r2SCAN on r2SCAN+rVV10 geometries run on fluorinated monoclinic HfO2(-111), with 18.3 F per nm², Cl atom (bonded to Zr; one of 3 alike) of intact adsorbed ZrCl4, coverage 0.76 per nm² (remark: the surface is metastable, as it has a lower form; partly dissociated, with a bond stretched by over 18%) finished: ground-state Bader charge of Cl = -0.54 e, Bader charge of Cl with the core hole (hole charge included) = 0.12 e, screening electrons gained by the adsorbate with the core hole (Bader count, which overstates charge transfer) = 0.13, range of initial-state Cl 2p3/2 core-level shifts among like atoms (max − min) = 0.14 eV
r2SCAN on r2SCAN+rVV10 geometries run on clean (110) surface of InAs, Cl atom (bonded to In of the surface) of the adsorbed product of the step MoO2Cl2 → MoO2Cl* + Cl*, θ = 0.64 nm⁻² (remark: the product may have lower forms) finished: ground-state Bader charge of Cl = -0.63 e, Bader charge of Cl with the core hole (hole charge included) = 0.05 e, screening electrons gained by the adsorbate with the core hole (Bader count, which overstates charge transfer) = 0.24
r2SCAN on r2SCAN+rVV10 geometries run on bare β-Si3N4(10-10), Cl atom (bonded to Si, and to Si of the surface) of intact adsorbed SiH2Cl2, coverage 0.76 per nm² (remark: at best metastable, as a reacted form is lower) finished: ground-state Bader charge of Cl = -0.75 e, Bader charge of Cl with the core hole (hole charge included) = -0.04 e, screening electrons gained by the adsorbate with the core hole (Bader count, which overstates charge transfer) = 0.23
DFT (r2SCAN) run on ZrB2 (P6/mmm, #191), Cl interstitial migration, at the top of the highest barrier on the 3D diffusion pathway, 2 B neighboring Cl finished: partial charge on chlorine from Bader analysis = -1.21 e, Cl Bader volume = 13.1 Å^3
r2SCAN on r2SCAN+rVV10 geometries run on hydroxylated hexagonal La2O3(0001) (10.0 OH/nm²), Cl atom (bonded to La of the surface; accepting 3 H bonds from O) of reacted Cl2 (split into 2 × Cl (on La)), θ = 0.83 nm⁻² (remark: one of several forms of this termination; the surface is metastable, as it has a lower form; other products may be lower) finished: ground-state Bader charge of Cl = -0.79 e
r2SCAN on r2SCAN+rVV10 geometries run on clean (111) surface of platinum, Cl atom (bonded to Hf) of intact adsorbed HfCl4, θ = 0.94 nm⁻² (remark: a charge-transfer final state, so the main line may lie higher) finished: Bader charge of Cl with the core hole (hole charge included) = 0.06 e, screening electrons gained by the adsorbate with the core hole (Bader count, which overstates charge transfer) = 0.61
r2SCAN on r2SCAN+rVV10 geometries run on clean (0001) surface of ruthenium, Cl atom (bonded to P) of intact adsorbed PCl3, θ = 0.99 nm⁻² (remark: at best metastable, as a reacted form is lower) finished: ground-state Bader charge of Cl = -0.52 e, Bader charge of Cl with the core hole (hole charge included) = 0.03 e, screening electrons gained by the adsorbate with the core hole (Bader count, which overstates charge transfer) = 0.83
r2SCAN on r2SCAN+rVV10 geometries run on bare cubic TaN(100), distorted, Cl atom (bonded to Ta) of intact adsorbed TaCl5, coverage 0.65 per nm² (remark: the thin slab distorts; the surface is metastable, as it has a lower form) finished: ground-state Bader charge of Cl = -0.64 e
r2SCAN on r2SCAN+rVV10 geometries run on bare, unpassivated (-111) surface of the monoclinic polymorph of ZrO2, Cl atom (bonded to Al) of intact adsorbed AlCl3, θ = 0.75 nm⁻² (remark: at best metastable, as a reacted form is lower) finished: ground-state Bader charge of Cl = -0.81 e, Bader charge of Cl with the core hole (hole charge included) = 0.04 e, screening electrons gained by the adsorbate with the core hole (Bader count, which overstates charge transfer) = 0.12
r2SCAN on r2SCAN+rVV10 geometries run on Si(100)-(2×1), with one H on each dimer atom, Cl atom (in Cl4HMo; bonded to Mo; 2.3 Å above the adsorbate-free surface's top heavy atom; one of 3 alike) of reacted MoOCl4 (split into Cl4Mo (on H) and O (on Si)), coverage 0.85 per nm² (remark: other products may be lower) finished: ground-state Bader charge of Cl = -0.49 e, Bader charge of Cl with the core hole (hole charge included) = 0.07 e, screening electrons gained by the adsorbate with the core hole (Bader count, which overstates charge transfer) = 0.16
r2SCAN on r2SCAN+rVV10 geometries run on bare Si0.5Ge0.5(100) in the p(2×2) buckled-dimer reconstruction, Cl atom (bonded to Ta; Cl-Ta 2.31 Å; one of 3 alike) of intact adsorbed TaCl5, θ = 0.82 nm⁻² (remark: one random arrangement of the alloy; partly dissociated, with a bond stretched by over 18%) finished: ground-state Bader charge of Cl = -0.54 e, range of initial-state Cl 2p3/2 core-level shifts among like atoms (max − min) = 0.11 eV
r2SCAN on r2SCAN+rVV10 geometries run on GaN(10-10), with one F on each top Ga and one H on each top N, Cl atom (in Cl4Hf; bonded to Hf; accepting an H bond from N; one of 3 alike) of reacted HfCl4 (turned into Cl4FHf (with F from the slab, on F and Ga)), θ = 1.01 nm⁻² (remark: other products may be lower) finished: ground-state Bader charge of Cl = -0.65 e, Bader charge of Cl with the core hole (hole charge included) = 0.07 e, screening electrons gained by the adsorbate with the core hole (Bader count, which overstates charge transfer) = 0.15, range of initial-state Cl 2p3/2 core-level shifts among like atoms (max − min) = 0.15 eV